With HSE06 on r2SCAN geometries, we obtain for an O atom (bonded to 3 In and 1 Zn; 3.15 Å from the defect) at an O vacancy (charge +2; the missing O was bonded to 4 In and 1 Zn; nearest metals In at 2.3 Å, In at 2.3 Å, Zn at 2.4 Å, In at 2.4 Å and In at 2.5 Å) in amorphous InZnO_x (In/Zn = 2/1) (remark: such values missed their lab check; a learned potential made the glass) a quadrupole coupling C_Q of ¹⁷O of -3.21 MHz.

Calculations on a C atom (in C4H12N2Si; bonded to 2 H and N) of the adsorbed product of the step N-SiH(NMe2)2* + H → N-SiH(NMe2)(NMeCH2)* + H2 (earlier: SiH(NMe2)3 binds at N-H and loses NMe2 as HNMe2) on β-Si₃N₄ (0001) with surface densities of 6.0 nm⁻² for NH₂ and 6.0 nm⁻² for NH (coverage 0.67 per nm²) with r2SCAN ΔSCF on r2SCAN+rVV10 geometries (remark: not checked against measurements; the product may have lower forms; less sure, as electrons probably drifted into a level that the hole pulls down; about the mean of a spin-split line) yield a core-level C 1s binding-energy shift (relative to C bonded to 3 H and N in gaseous SiH(NMe2)3) of -2.35 eV and a final-state (screening) part of the C 1s shift (relative to C bonded to 3 H and N in gaseous SiH(NMe2)3) of -1.53 eV.

With DFT-r2SCAN, we obtain for Zn_Ti in a-TiSi (mean over sites) (remark: not checked against measurements; a learned potential made the glass; some hops differ from the host atom's; only 1 site gave a value; sites were chosen for an easy hop of the host's atom) a binding energy to a neighbouring Ti vacancy (positive if they attract) of -0.31 eV and an activation energy of the vacancy hop relative to Ti's own (barrier difference less binding) of -0.35 eV.

With r2SCAN+rVV10, we obtain for a surface Zn atom (bonded to 3 O, and to O of the adsorbate; 1.3 Å below the adsorbate-free surface's top heavy atom; one of 2 alike) beside the adsorbed product of the step OH* + tBuOH → OtBu* + H2O on hydroxylated wurtzite ZnO(0001), with 5.6 bridging OH per nm² (coverage 0.92 per nm²) (remark: the slab has an unscreened polarization field; the product may have lower forms) a bond length Zn-O of 1.95 Å and a bond length Zn-O (to the adsorbate) of 2.08 Å.